formula; symmetry; method; energy of formation [eV/atom]
CaGa2O4; Cmcm; r²SCAN; -2.40
MgTi₄C₂N₃; P6₃/mmc; r²SCAN; -1.33
Tl₄TiS₄; P1̄; r2SCAN+rVV10; -0.82
Hf5Sn2C4; P-3m1; r²SCAN; -0.82
Ca₂ZnAs₂; Cmc2₁; r2SCAN+rVV10; -1.16
CsCu₆P₂; I4/mmm; r²SCAN; -0.16
Hf₃Pt₃Sb₄; I4̄3d; r²SCAN; -0.79
NaScTe₂; R3̄m; r2SCAN+rVV10; -1.41
LiCo₃Ga₄; Im3̄m; r2SCAN+rVV10; -0.19
HfGe2O6; P42/mnm; r²SCAN; -2.39
scheelite-type YVO₄; -; PBEsol; -3.07
Ti₄Ge₇MoF₃₂; Pm; r2SCAN+U+rVV10; -2.81